GaP (gallium phosphide) (space group R-3m, no. 166), -1.5% isotropic strain within the (0001) plane by r2SCAN -> energy relative to the unstrained cell 5.967 meV/atom, mean in-plane stress, positive in tension -3.125 GPa
MgNa6O4 (space group P63mc, no. 186) by PBE -> volume 14 Å³ per atom
PdCoGaAl (space group P4mm), at 4 GPa by PBEsol -> lattice constant a 2.858 Å, lattice constant c 6.130 Å, density 8.688 g/cm³, mean distance to the nearest neighbour 2.489 Å, shortest distance from Ga to its first shell of neighbours 2.446 Å, longest distance from Ga to its first shell of neighbours 2.858 Å
AlInN2 (space group R3m, no. 160), pressure: 1 GPa by CHGNet 0.3.0 (machine-learned potential) -> volume 13 Å³ per atom
AgInTe2 (space group I-42d) by r2SCAN -> computed band gap 0.5 eV [expt.: band gap 0.96 eV (chalcopyrite)]
ScLuLa2O6 (space group Pm, no. 6) by PBEsol -> formation energy -3.5 eV per atom
NaBrF (space group I4/mmm, no. 139), pressure: 3 GPa by PBEsol -> computed smallest direct gap 0.899 eV
Ti3MoN2 (space group Imm2), -3% biaxial strain in the (001) plane by PBE -> lattice constant a 4.042 Å, lattice constant b 4.064 Å, lattice constant c 8.842 Å, density 6.118 g/cm³, mean distance to the nearest neighbour 2.029 Å, shortest distance from Mo to its first shell of neighbours 2.031 Å